lanthanum zirconate pyrochlore
functional: BEEF-vdW
crystallographic density D_x: 5.88 g/cm³
signed distance to the hull of all other phases (positive above): -53 meV per atom
experiment: density 5940 kg/m³

cubic Na3Zn4InF12 [Im-3]
functional: r2SCAN+rVV10
crystallographic density D_x: 4.62 g/cm³
signed distance to the hull of all other phases (positive above): 29 meV per atom
cohesive energy per atom: 3.83 eV atom⁻¹

cubic KTcO3 [Pm-3m]
functional: r2SCAN+rVV10
crystallographic density D_x: 5.28 g/cm³
signed distance to the hull of all other phases (positive above): -34 meV per atom
cohesive energy per atom: 5.08 eV atom⁻¹
total density of states (TDOS) at E_F: 0.28 per eV per atom

monoclinic vanadium dioxide [C2/c]
functional: r2SCAN+U
crystallographic density D_x: 3.85 g/cm³
signed distance to the hull of all other phases (positive above): 22 meV per atom
experiment: VO2 (P21/c): density 4.65 g/cm³ (specific gravity)

orthorhombic CsBaSr2Ge4 [Pmmn]
functional: r2SCAN meta-GGA
crystallographic density D_x: 4.71 g/cm³
signed distance to the hull of all other phases (positive above): 40 meV per atom
cohesive energy per atom: 3.31 eV atom⁻¹
total density of states (TDOS) at E_F: 0.30 per eV per atom

cubic ScHfFe4 [F-43m]
functional: r2SCAN meta-GGA
crystallographic density D_x: 8.54 g/cm³
signed distance to the hull of all other phases (positive above): -4 meV per atom
cohesive energy per atom: 5.06 eV atom⁻¹
total density of states (TDOS) at E_F: 0.35 per eV per atom

cubic Mg3CoO4 [Pm-3m]
functional: r2SCAN+U
crystallographic density D_x: 4.33 g/cm³
signed distance to the hull of all other phases (positive above): -2 meV per atom

tetragonal Mg4InGa7Te16 [P-4]
functional: r2SCAN meta-GGA
crystallographic density D_x: 4.92 g/cm³
signed distance to the hull of all other phases (positive above): 1 meV per atom
cohesive energy per atom: 2.94 eV atom⁻¹

tetragonal TaV4W17SnAs [I4mm]
functional: r2SCAN meta-GGA
crystallographic density D_x: 15.97 g/cm³
signed distance to the hull of all other phases (positive above): 71 meV per atom
cohesive energy per atom: 7.07 eV atom⁻¹
total density of states (TDOS) at E_F: 0.44 per eV per atom

Sn4Os3O14 [Pnnm]
functional: r2SCAN meta-GGA
crystallographic density D_x: 8.72 g/cm³
signed distance to the hull of all other phases (positive above): 24 meV per atom
cohesive energy per atom: 5.17 eV atom⁻¹

monoclinic Cu3AsSe2S2 [C2]
functional: r2SCAN meta-GGA
crystallographic density D_x: 5.14 g/cm³
signed distance to the hull of all other phases (positive above): 24 meV per atom
cohesive energy per atom: 3.42 eV atom⁻¹
total density of states (TDOS) at E_F: 0.14 per eV per atom

Nd2Pd2Pb [P4/mbm]
functional: r2SCAN meta-GGA
crystallographic density D_x: 9.74 g/cm³
signed distance to the hull of all other phases (positive above): -37 meV per atom
total density of states (TDOS) at E_F: 0.55 per eV per atom